Calculated properties

## CoAl2Cu in P4/mmm, #123
HISS results
density of states N(E) averaged over approximately E_F ± 0.4 eV: 0.183 states/eV per atom
spin polarisation of the electronic states near the Fermi level: -15.45 %
max. atomic spin moment m_s: 1.323 μB